Computed values

O vacancy near the interface of monoclinic HfO2(001) on amorphous SiO2, interface 2, 0.8 Å deep in monoclinic HfO2, 2 bonds to Hf / r2SCAN meta-GGA (remark: one site in one model; shallow levels aren't counted) / stable charge with the Fermi level at the VBM of monoclinic HfO2 2 e / stable charge with the Fermi level at the CBM of monoclinic HfO2 -1 e